Calculated properties

crystal  space group  system  method  remark  result
Sc₃CoIn₂  P4/mmm  -  PBEsol  -  wavenumber of the lowest-lying optical phonon at the Brillouin zone centre (negative if imaginary) 74.68 cm^-1
In₃Al₂NP₄(010) surface  Cm  7.8 Å film  PBEsol  -  calculated minimum vertical band gap 1.502 eV
Nb6Co2BiSb  Pm  -  PBEsol  -  compression modulus 156 GPa
YZrAs  I4/mmm  -  PET-OMAD-S (machine-learned potential)  -  compression modulus 90 GPa
Ca4MgNbO6  C2/m  -  r²SCAN  -  ρ 4.109 g/cm³; avg. NN distance rNN 2.190 Å; cell parameter a 5.751 Å; cell parameter along the b axis 9.622 Å; c-axis length 5.760 Å; interaxial angle β in the conventional cell 108.7 deg
HoTlS2  R-3m  -  r²SCAN  not the ground state  magnetic moment per atom 1.00 μB per atom
Ge₃Se₂Te  P2₁/m  S substitutional on Te, 1 in 8  LDA  doubtful: it includes the strain energy of another functional's geometry  ΔE_sub -0.47 eV
Ti₂NiAl₃(101̄0) surface  P6₃/mmc  4.4 Å film  MEAM (force field)  -  γ_surf 1.82 J m-2
Cu₂Ti₃CrS₈  R3̄m  neutral Cr-on-Ti antisite, 28-atom cell  r2SCAN+rVV10  not the ground state  density of electronic states g(E) within roughly 0.4 eV on either side of the Fermi level 0.282 states/eV per atom; maximum spin magnetic moment on a single atom 2.836 Bohr magnetons
Ti5Ru4Zn  P4/mmm  -  r²SCAN  -  cell parameter a 3.076 Å; c-axis length 15.39 Å
IrNi₆Cu  P4/mmm  Mn substitutional on Ir, 1 in 4  r²SCAN  -  cell parameter a 3.559 Å; c-axis length 7.035 Å; mean dopant-site bond length (CN = 12) 2.519 Å; relative change in volume per atom -0.398 %
TaAu₅(100) surface  C2/m  17.9 Å film  r²SCAN  -  calculated energy band gap 0.00 eV
Cs2BaI4  C2/m  neutral Ba vacancy, 28-atom cell, from the pure elements  r²SCAN  -  E_f 7.32 eV
ordered MgS₀.₂Se₀.₈(010) surface  Immm  5.4 Å film  HSE06  -  calculated energy band gap 3.35 eV
La₆SbBi₅(010) surface  C2/m  13.9 Å film  PBEsol  -  γ_surf 0.96 J m-2
IrRhNi₂Al₄(110) surface  P4/mmm  8.3 Å film  LDA  -  calculated energy band gap 0.00 eV